FeB4 [P63/mmc, No. 194], aluminum on the boron site (Al_B) (7-fold site), 1 out of 32 by PBEsol -> density of states within about 0.4 eV of the Fermi level 0.344 states/eV per atom, spin polarisation near the Fermi level 1.09 %
Nb3Ge2 [P4/mbm], neutral Nb vacancy (4-fold site), 30-atom cell by r²SCAN -> density of states within about 0.4 eV of the Fermi level 0.466 states/eV per atom
TaRu3 [P63/mmc], neutral Ta-on-Ru antisite, 24-atom cell by optB88-vdW -> density of states within about 0.4 eV of the Fermi level 0.993 states/eV per atom
Sc3RhPt3 [R-3, No. 148] by HSE12s -> density of states within about 0.4 eV of the Fermi level 0.379 states/eV per atom
Rh2Pt [P-3m1, No. 164] by r2SCAN+rVV10 -> density of states within about 0.4 eV of the Fermi level 1.473 states/eV per atom
LaNi6Ge4 [P-6m2, No. 187] by SOGGA -> density of states within about 0.4 eV of the Fermi level 0.589 states/eV per atom
ScZn2Ga [P4/mmm, No. 123], germanium on the gallium site (Ge_Ga), dopant: Ge, 12.5% by LDA -> density of states within about 0.4 eV of the Fermi level 0.517 states/eV per atom
TaNb2Mn3 [P4/mmm, No. 123], neutral interstitial hydrogen (H_i), supercell of 24 atoms by AM05 -> density of states within about 0.4 eV of the Fermi level 0.562 states/eV per atom
β-Po by HSE06 -> density of states within about 0.4 eV of the Fermi level 0.508 states/eV per atom
Ca5Pt2 [P-1, No. 2], yttrium on the calcium site (Y_Ca) (10-fold site), 1 out of 20 by vdW-DF3-opt2 -> density of states within about 0.4 eV of the Fermi level 0.595 states/eV per atom
La2Y2Ge2O [I4/mmm, No. 139], nitrogen on the oxygen site (N_O), 1 out of 5 by r²SCAN (remark: doubtful: the average over energy may be far from the value at the Fermi level itself, and can even change the other way) -> density of states within about 0.4 eV of the Fermi level 0.706 states/eV per atom
WAl12 [Im-3, No. 204] by v2-sregTM (remark: doubtful) -> density of states within about 0.4 eV of the Fermi level 0.323 states/eV per atom